Calculated properties

GeBi$_2$Te$_4$ (I-4m2) by DFT-PBEsol (remark: doubtful: it includes the strain energy of another functional's geometry) → formation energy -0.03 eV per atom; vs measured: GeBi2Te4 (R-3m): formation enthalpy = -149.8 kJ/mol (298 K, EMF)
zinc gallium telluride (ZnGa$_2$Te$_4$) (Aem2) by DFT-PBE → volume 31.5 Å³ per atom
Ti$_7$CN$_6$ (R-3m) by PET-OMat-S (machine-learned potential) (remark: without LO-TO splitting) → highest zone-center phonon 667 cm⁻¹
TiHfCN (P4/mmm), -1% biaxial strain in the (001) plane by DFT-PBEsol → lattice constant a 3.076 Å, lattice constant c 4.472 Å, density 9.906 g/cm³, mean distance to the nearest neighbour 2.175 Å, shortest distance from C to its first shell of neighbours 2.175 Å, longest distance from C to its first shell of neighbours 2.236 Å
InAlPAs (Pmm2), -1% [100] uniaxial strain by DFT-PBEsol → volume 23.9 Å³ per atom
Mo<sub>2</sub>NbReS<sub>8</sub> (P3m1, No. 156) by PBE+D3(BJ) (remark: doubtful) → largest spin moment on one atom 0.457 μB
ZrNiSi$_2$ (Pmn2$_1$) by DFT-PBEsol → lattice constant a 3.849 Å, lattice constant b 5.644 Å, lattice constant c 5.177 Å, density 6.086 g/cm³, mean distance to the nearest neighbour 2.443 Å
TaNb$_3$Co$_{12}$ (Pmm2) by DFT-PBE → density of states within about 0.4 eV of the Fermi level 1.049 states/eV per atom
ScAlSiO (R-3m) by SevenNet-l3i5 (machine-learned potential) → formation energy -1.40 eV per atom
Al$_4$Se$_3$S (P3m1), under biaxial strain of -1.5% in the (0001) plane by PET-OMAD-S+D3(BJ) (machine-learned potential) → volume 22.0 Å³ per atom
KScHf$_2$O$_6$ (Amm2) by LAK → hole mass (harmonic mean over directions) 1.798 m_e
GeSi$_3$ (P3m1), under biaxial strain of -3% in the (0001) plane by DFT-PBE → lowest optical phonon at the zone centre (negative if imaginary) 85.33 cm⁻¹